Calculated properties

Task: estimate the DFT-r2SCAN result for barium dititanate [C2/m, #12].
Answer: average Bader volume of Ba 21.8 Å^3, average Bader volume of Ti 7.1 Å^3 and average Bader volume of O 13.2 Å^3

Q: What does DFT-r2SCAN give for VNb2Ge6 [C222, #21]?
A: The shear elastic modulus is 114 GPa, the E is 270 GPa, the Poisson's coefficient ν is 0.19, the density is 7.92 g/cm^3, the modulus of hydrostatic compression is 143 GPa and the universal anisotropy is 0.05.

Task: estimate the r2SCAN+rVV10 result for InBa2N [Cmcm, #63].
Answer: color coordinate L* 72, CIE a* -1, colour coordinate b* 2 and CIELAB chroma C* 2

Task: estimate the r2SCAN+U shifted to the HSE06 gap result for CeLi2NaCl6 [R3, #146].
Answer: refractive index for 589 nm light polarised normal to the c axis 1.65 and index of refraction along c at a wavelength of 589 nm 1.64

Q: What does DFT-r2SCAN give for Ca2Pt5Ga4 [Fmmm]?
A: The minimum platinum–gallium bond distance d_min is 2.48 angstrom and the minimum calcium–gallium bond distance d_min is 3.21 angstrom.

Task: estimate the r2SCAN+rVV10 result for WPb2Li2O6 [P-3, #147].
Answer: electron effective mass mn* (density of states) 1.2 m_e, Nc at 300 K 3.4e+19 per cm³, energy of the next conduction band above the lowest one 0.46 eV, hole mass 1.3 m_e, mdh* 1.2 m_e and effective valence band density of states (300 K) 3.4e+19 per cm³

Task: estimate the r2SCAN+rVV10 shifted to the HSE06 gap result for CdBaRb2Sb2 [Pmc21, #26].
Answer: long-wavelength refractive index 3.08, electronic contribution to the dielectric constant 9.50, index of refraction at 589 nm 3.85, static electronic birefringence 0.186, optical anisotropy Δn (589 nm) 0.700 and threshold energy for direct absorption of 1 per micrometer 0.83 eV

Q: What does DFT-HSE06 give for W2NI8 [P-1, #2]?
A: The magnitude of the largest W magnetic moment within atomic spheres is 0.27 Bohr magnetons and the magnitude of the largest N magnetic moment within atomic spheres is 0.15 Bohr magnetons.

Task: estimate the r2SCAN+rVV10 result for Bi3Ba6As [P21/c, #14].
Answer: electron mass 19° off the c-axis 0.19 m_e and effective electron mass m*e (⊥ to that direction) 0.21 m_e

Q: What does DFT-r2SCAN give for InO2H [Pnnm, #58]?
A: The abs(CQ) for O is 0.828 MHz, the highest O NQR frequency is 0.247 MHz, the H-site Vzz is 0.23 ×10²¹ V/m², the H-site field-gradient asymmetry parameter is 0.57, the abs(CQ) for H is 0.016 MHz and the highest H NQR frequency is 0.014 MHz.

Task: estimate the r2SCAN+rVV10 result for SnAg2BaTe3Se [P1, #1].
Answer: effective hole mass 11° away from the [011] direction 0.26 m_e, m* of holes at 16° from the normal to (100) 0.62 m_e and effective hole mass 15° away from the [1−11] direction 1.1 m_e

Task: estimate the DFT-r2SCAN result for GaCr4Mo [F-43m, #216].
Answer: electron occupation of the 4p subshell per gallium atom 2.4 and EF-referenced center of mass of the occupied Ga 4p partial DOS -3.87 eV